DFT results

With PBEsol + Landauer transport, we obtain for Ti at the Σ3 (112)[1-10] coherent twin boundary in bcc Mo (substituting for Mo, 2.74 solute atoms per nm²) (remark: the same calculation in r2SCAN missed its lab check on pure metals' clean boundaries; the solute hardly binds there; the solute's site lies off the boundary plane; may not be converged) a solute-induced increase in specific grain boundary resistance of 0.087 fΩ m², a RA product of 0.736 fΩ m², an electron reflection coefficient R (mean) of 47.7 % and a G/A (Landauer) of 0.6484 ×10¹⁵ S/m².